AgZn2InTe4 (I-42m), (101) surface, ending in half a plane of Ag over Te, from the bulk band edges / hybrid DFT (HSE06) / ionization energy 5.47 eV
hexagonal Nd₃CuGeS₇(112̄0) surface (P6₃), Nd-terminated, with NdS beneath, from the bulk band edges / hybrid DFT (HSE06) (remark: 4f levels left out) / ionization energy 4.67 eV
LaZnSn (P63/mmc), (10-14) surface, ending in Zn over Sn, Sn, Zn and 4 La / DFT (r2SCAN) / E_vac − E_F 3.69 eV
MgZnO2 (Pmc21), Al on Zn's site / r²SCAN with HSE06 band edges / (1+/0) CTL above the VBM 3.77 eV / (1+/0) CTL below the CBM 0.08 eV